At the DFT (PBEsol) level, Zr5Al2C3 (R-3m, No. 166) (-2.4% uniaxial strain along [0001]) shows a computed band gap of 0.00 eV.

According to MS2, an atomically thin sheet of NaGaSSe (on the lattice of InGaSSe) has a computed band gap of 0.00 eV.

At the r2SCAN meta-GGA level, Ca2HfZrO6 (P4/mmm, No. 123) shows a computed band gap of 4.04 eV.

At the r2SCAN meta-GGA level, Co2GeSi (P21) (+1.5% uniaxial strain along [100]) shows a computed band gap of 0.00 eV.